DFT results

| compound | symmetry | case | method | remark | result | expt. |
|---|---|---|---|---|---|---|
| SnZnO2 | No. 129 | - | rev-vdW-DF2 | - | lowest ω_opt(Γ) (< 0 if imaginary) -132.1 1/cm | - |
| CGeSi4 | No. 156 | - | r²SCAN | doubtful | mean density of states in a window of roughly ±0.2 eV centred on EF 0.065 states/eV per atom | - |
| Na2OsCl3Br3 | No. 42 | - | PBEsol | - | mean density of states in a window of roughly ±0.2 eV centred on EF 0.513 states/eV per atom; spin polarization ratio near the Fermi energy -95.77 %; maximum atom-resolved spin moment 1.293 Bohr magnetons | - |
| rock-salt GaN | Fm-3m | +0.8% uniaxial strain along [111] | r²SCAN | - | harmonic average of the effective mass of holes over crystal directions 0.633 m_e; strain energy 0.972 meV/atom; applied uniaxial stress (σ > 0 for tension) 4.149 GPa | unstrained GaN (wurtzite, P63mc): hole mass 0.8 m_e (approximate) |